Computed values

## free-standing rutile (P42/mnm) TiO2(101) slab with 6 cation layers, at +2% biaxial strain, bare
HSE06 on r²SCAN+rVV10 geometries results
remark: not checked against measurements; the k-mesh can miss a band edge
ionisation energy I (mean of top and bottom faces): 7.61 eV
electron affinity averaged over both surfaces: 4.00 eV
computed electronic band gap (counting any surface states): 3.61 eV

## a free-standing (110) film of 10 cation layers cut from rock salt (Fm-3m) MgO, 2×2 cell, with 2 HCl taken up on each face per 50 Å² cell
r²SCAN+rVV10 results
remark: not checked against measurements; sensitive to the arrangement of H; the k-mesh can miss a band edge
ionisation energy I (mean of top and bottom faces): 7.41 eV
electron affinity averaged over both surfaces: 3.05 eV
computed electronic band gap (counting any surface states): 4.36 eV

## free-standing (001) slab of polar orthorhombic (Pca21) ZrO2 with 6 cation layers, polar axis c, with 1 HF taken up on each face per 27 Å² cell, faces named by its polarization as cut
HSE06 on r²SCAN+rVV10 geometries results
remark: not checked against measurements; the film left that phase as it relaxed, and what it became depends on the search; sensitive to the arrangement of H; the k-mesh can miss a band edge
ionization potential (IP) on the positive-polarization side: 8.28 eV
ionization energy of the negative polar surface: 8.50 eV
EA (positive polar face): 2.83 eV
P− surface electron affinity: 3.05 eV
computed electronic band gap (counting any surface states): 5.45 eV

## free-standing (010) slab of polar orthorhombic (Pca21) HfO2 with 6 cation layers, polar axis c, with 1 H2O taken up on each face per 26 Å² cell
HSE06 on r²SCAN+rVV10 geometries results
remark: this method missed its lab check; sensitive to the arrangement of H; the k-mesh can miss a band edge
depth of the bulk valence band maximum below the average of the two surface vacuum levels: 7.76 eV

## free-standing (010) slab of monoclinic (P21/c) Hf0.5Zr0.5O2 with 6 cation layers, Hf and Zr in alternate planes, with 2 H2O taken up on each face per 27 Å² cell
r²SCAN+rVV10 results
remark: not checked against measurements; sensitive to the arrangement of H; the k-mesh can miss a band edge
ionisation energy I (mean of top and bottom faces): 6.08 eV
electron affinity averaged over both surfaces: 1.68 eV
computed electronic band gap (counting any surface states): 4.40 eV

## free-standing (100) slab of polar orthorhombic (Pca21) ZrO2 with 6 cation layers, polar axis c, 1×2 cell, bare, doped with 2 Al for Zr and 1 O vacancy per 51 Å² cell, dopants in the middle layers
r²SCAN+rVV10 results
remark: not checked against measurements; includes the doped film's leaving its phase; the k-mesh can miss a band edge
higher of the two faces' vacuum levels minus the valence band edge energy: 7.59 eV
ionisation energy on the lower-vacuum-level side: 7.35 eV
electron affinity referenced to the higher of the slab's two vacuum levels: 3.74 eV
electron affinity Eea of the termination with the lower vacuum energy: 3.50 eV
computed electronic band gap (counting any surface states): 3.85 eV

## a free-standing (01-11) film of 6 cation layers cut from hexagonal (P-3m1) La2O3, indexed on a 3.9 × 3.9 × 6.1 Å cell, 2×1 cell, with 1 × (O replaced by 2 F) on each face per 55 Å² cell
r²SCAN+rVV10 results
remark: the same calculation in HSE06 missed its lab check; the k-mesh can miss a band edge
depth of the bulk valence band maximum below the average of the two surface vacuum levels: 5.94 eV

## free-standing rutile (P42/mnm) SnO2(110) slab with 5 cation layers, bare
one-shot HSE06 on r²SCAN+rVV10 orbitals and geometries results
remark: this method missed its lab check; the k-mesh can miss a band edge
depth of the bulk valence band maximum below the average of the two surface vacuum levels: 9.07 eV